DFT results

a-InGaZnO₄ (low density, 5.24 g/cc), hydroxyl's O at interstitial H (charge -1; with two electrons trapped on metals)
functional: HSE06 on r2SCAN geometries
remark: such values missed their lab check; a learned potential made the glass; some sites may ionize in a larger cell; some sites aren't minima in HSE06; most sites include a lasting rearrangement of the glass; most sites are probably less stable than at charge +1
32-site mean of the magnitude of C_Q = eQV_zz/h for O-17: 6.16 MHz
smallest absolute ¹⁷O quadrupole coupling constant C_Q among 32 sites: 3.89 MHz
maximum absolute nuclear quadrupole coupling constant C_Q of oxygen-17 among 32 sites: 7.48 MHz
¹⁷O C_Q magnitude std. dev. (1σ, 32 sites): 0.90 MHz
¹⁷O C_Q magnitude (mean of the 3 sites with 1 Ga and 1 Zn neighbors): 6.87 MHz
¹⁷O C_Q magnitude (mean of the 6 sites with 2 In and 1 Zn neighbors): 6.30 MHz